{"compound": "melt-quenched amorphous Si–N (42.9 at.% Si and 57.1 at.% N)", "system": "thallium substitutional on silicon, mean of the individual site values", "method": "HSE06", "remark": "this method missed its lab check in oxides; a learned potential made the glass", "ε_vert(-2→-1) − E_VBM [eV]": 1.71, "E_C − E_t, vertical transition -2 → -1 [eV]": 2.44, "ε_vert(-2→-3) − E_VBM [eV]": 3.81, "E_C − E_t, vertical transition -2 → -3 [eV]": 0.34, "ε_vert(-3→-2) − E_VBM [eV]": 2.15, "E_C − E_t, vertical transition -3 → -2 [eV]": 2.08}
{"compound": "melt-quenched amorphous La₀.₄O₀.₆", "system": "iridium substitutional on lanthanum, mean of the individual site values", "method": "HSE06", "remark": "this method missed its lab check; a learned potential made the glass", "ε_vert(-2→-1) − E_VBM [eV]": 1.90, "E_C − E_t, vertical transition -2 → -1 [eV]": 2.91}
{"compound": "melt-quenched amorphous Hf₀.₃₃₃₃O₀.₆₆₆₇", "system": "lutetium substitutional on hafnium, mean of the individual site values", "method": "HSE06", "remark": "this method missed its lab check; a learned potential made the glass; only 1 of 6 sites gave a value", "ε_vert(-1→0) − E_VBM [eV]": 0.04, "E_C − E_t, vertical transition -1 → 0 [eV]": 5.39}
{"compound": "melt-quenched amorphous In₀.₁₄₂₉Ga₀.₁₄₂₉Zn₀.₁₄₂₉O₀.₅₇₁₄", "system": "antimony substitutional on indium, mean of the individual site values", "method": "HSE06", "remark": "this method missed its lab check; a learned potential made the glass; often inside a band", "ε_vert(+1→0) − E_VBM [eV]": 2.94, "E_C − E_t, vertical transition +1 → 0 [eV]": -0.25}